Simulation summary

Formula & Symmetry & Method & Theoretical band-gap energy [eV] \\
\hline
RuPdPt4 & #123 & HSE & 0.0 \\